compound	case	functional	remark	result
o-Hf0.5Zr0.5O2(100) on a-SiO2	O atom (bonded to 2 Si at 1.60 to 1.61 Å with an angle of 131°; 4.4 Å from the defect's centre; 2.0 Å into the amorphous SiO2 from the interface) at an O vacancy (charge +2; 0.7 Å into the amorphous SiO2 from the interface) in a stack	PBEsol ΔSCF on HSE06 geometries	atoms' shifts narrowly missed their lab check; one small model of the interface; the alloy is an ordered stand-in; atoms move off their sites	screening part of the defect-induced O 1s core-level shift (same atom, with vs. without the defect) 0.89 eV
hydroxylated wurtzite ZnO(0001) surface with 5.6 OH per nm² in bridge sites	surface O atom (bonded to H and 2 Zn; accepting an H bond from O, donating an H bond to O; 0.3 Å above the adsorbate-free surface's top heavy atom) beside reacted acetic acid (split into C2H3O2 (on Zn) and H (on O)), coverage 0.92 per nm²	r2SCAN ΔSCF on r2SCAN+rVV10 geometries	the slab has an unscreened polarization field; other products may be lower	final-state contribution to the O 1s core-level shift relative to the substrate peak 1.03 eV
amorphous Al2O3 on amorphous InGaZnO4	O atom (bonded to 2 Al at 1.70 to 1.77 Å with an angle of 133°; 2.2 Å from the defect's centre; 2.2 Å into the amorphous Al2O3 from the interface) at an O vacancy (charge 0; 0.4 Å into the amorphous Al2O3 from the interface) in a stack	PBEsol ΔSCF on HSE06 geometries	atoms' shifts narrowly missed their lab check; one small model of the interface; includes a wider rearrangement of the stack; the band offset between the layers probably has the wrong sign	core-hole screening part of the oxygen 1s XPS peak shift from the mean position inside the defect-free amorphous InGaZnO4 layer 0.88 eV